DFT results

| compound | symmetry | theory | result |
|---|---|---|---|
| Sr6RuIr2O12 | C2/m | hybrid DFT (HSE06) | calculated E_g 0.0 eV |
| LaRuAl4Ge2 | P4/mmm | DFT (r2SCAN) | (ρλ)_max (worst transport axis) 45.3 ×10⁻¹⁶ Ω m² |
| HfP2S6 | P4_2/m | r²SCAN + spin-orbit coupling | hole-band spin splitting 0.00 meV; spin-splitting parameter α of the valence band 0.00 eV Å; conduction-band spin splitting 0.00 meV; k-linear conduction-band spin-splitting coefficient 0.00 eV Å |
| La3Au4Ga7 | C2/m | DFT (r2SCAN) | energy width ΔE of the hyperbolic window 0.00 eV; mean interband ε″ (800–2500 nm) 54 |